With DFT (PBEsol), we obtain for a neutral Co vacancy in Ru5Co in R32 (24-atom cell) a density of electronic states g(E) within roughly 0.4 eV on either side of the Fermi level of 1.016 states/eV per atom.

Calculations on Fe5MnNiPt in No. 38 with DFT (r2SCAN) yield a density of electronic states g(E) within roughly 0.4 eV on either side of the Fermi level of 0.604 states/eV per atom, a spin polarisation near the Fermi level of -54.16 % and a highest spin magnetic moment among all atomic sites of 3.670 Bohr magnetons.

With DFT-LDA, we obtain for neutral antisite Cu on the Au sublattice (CuAu) (10-fold site) in Au10CaCu2 in No. 2 (calculated in a cell of 26 atoms) a density of electronic states g(E) within roughly 0.4 eV on either side of the Fermi level of 0.278 states/eV per atom.

Calculations on MoS8TiW2 in No. 156 with HSEsol yield a density of electronic states g(E) within roughly 0.4 eV on either side of the Fermi level of 0.091 states/eV per atom.

Calculations on Au2Nb in No. 191 with TPSS yield a density of electronic states g(E) within roughly 0.4 eV on either side of the Fermi level of 0.377 states/eV per atom.

Calculations on δ3-molybdenum mononitride with HSE03 yield a density of electronic states g(E) within roughly 0.4 eV on either side of the Fermi level of 0.292 states/eV per atom.

Calculations on a neutral Zn vacancy (site 5 of 5) in La2Zn7Ga in P-4m2 (30-atom cell) with hybrid DFT (HSE06) yield a density of electronic states g(E) within roughly 0.4 eV on either side of the Fermi level of 0.489 states/eV per atom.

Calculations on BaP2Pt2Y in No. 164 with DFT (r2SCAN) yield a density of electronic states g(E) within roughly 0.4 eV on either side of the Fermi level of 0.297 states/eV per atom.

Calculations on a C atom occupying a B lattice site (CB) in B2Rh5Sc2Ti in No. 127 (1 out of 8) with vdW-DF yield a density of electronic states g(E) within roughly 0.4 eV on either side of the Fermi level of 0.358 states/eV per atom.

Calculations on an Au atom occupying a Mo lattice site (AuMo) in D019 Co3Mo in No. 194 (1 out of 6) with DFT-LDA yield a density of electronic states g(E) within roughly 0.4 eV on either side of the Fermi level of 1.208 states/eV per atom, a spin polarisation near the Fermi level of -12.07 %, a net spin magnetisation per cell of 9.51 Bohr magnetons and a highest spin magnetic moment among all atomic sites of 0.797 Bohr magnetons.

Calculations on a C atom occupying a N lattice site (CN) (next to 4 Ga) in ordered Ga1.5Al0.5NP in No. 160 (x_C = 25%) with DFT (r2SCAN) yield a density of electronic states g(E) within roughly 0.4 eV on either side of the Fermi level of 0.144 states/eV per atom.

Calculations on a neutral Si monovacancy (VSi) (site 1 of 3) in Co2Hf3Ni4Si6 in No. 12 (calculated in a cell of 45 atoms) with DFT (PBEsol) yield a density of electronic states g(E) within roughly 0.4 eV on either side of the Fermi level of 0.647 states/eV per atom, a spin polarisation near the Fermi level of -1.24 %, a net spin magnetisation per cell of 1.853 Bohr magnetons and a highest spin magnetic moment among all atomic sites of 0.337 Bohr magnetons.